Compound & Space group & System & Method & Result \\
\hline
MgAl2O4 spinel & Fd-3m & (100) surface, ending in half a plane of Mg over 2 O, from the bulk band edges & HSE06 & CBM depth below vacuum 0.34 eV \\
monoclinic HfO$_{2}$ & P2$_{1}$/c, monoclinic & interstitial P (P$_{\mathrm{i}}$) diffusion, q=-1 & HSE06 & (1 0 0) in-plane migration barrier 1.58 eV \\
FeTe(0 0 1) surface & Cmme, orthorhombic & top layer Te, then 2 Fe & r²SCAN+rVV10 & calculated surface electronic gap 0.46 eV \\
Ti3Rh5 & Pbam & (010) surface, ending in half a plane of TiRh over Rh & r²SCAN & surface energy γ 2.41 J/m² \\
MgGa$_{2}$GeN$_{4}$(0 0 1) surface & I$\bar{4}$2m, tetragonal & top layer a half layer of Ga, then 2 N, from the bulk band edges & r²SCAN & ionization potential (IP) 5.08 eV \\
Ag$_{2}$CdSiTe$_{4}$(0 0 1) surface & I$\bar{4}$2m, tetragonal & top layer a half layer of Ag, then 2 Te & r²SCAN+rVV10 & outward shift δz of outer Ag atoms with respect to mid-slab -1.32 Å \\
CaPdIn$_{2}$(1 0 0) surface & Cmcm, orthorhombic & top layer CaPdIn$_{2}$, then CaPdIn$_{2}$ & r²SCAN & surface energy γ 1.01 J/m² \\
CaAl$_{2}$O$_{4}$(1 0 1) surface & P2$_{1}$/m, monoclinic & top layer AlO, then AlO$_{3}$, from the bulk band edges & HSE06 & ionization potential (IP) 6.68 eV \\